monoclinic HfO2 (P21/c), W_Hf–H_i center, charge -1, spin 1, about C1 symmetry, nucleus: O with 2 Hf at 2.04 to 2.06 Å and 1 W at 2.18 Å, 2.18 Å from the atom with the most spin; DD-PBE0 on HSE06 geometries (remark: the sign means little, as η is near 1); ¹⁷O nuclear quadrupole coupling e²Qq/h: 1.69 MHz
α-Al2O3 (R-3c), C on Al's site next to Ga on Al's site, charge +2, spin 1/2, about C1 symmetry, nucleus: O with 3 Al at 1.77 to 1.87 Å, 2.74 Å from the atom with the most spin; r²SCAN on HSE06 geometries; ¹⁷O nuclear quadrupole coupling e²Qq/h: 3.71 MHz; ∫(ρ↑ − ρ↓) dV over the atom's Voronoi cell: 0.029 electrons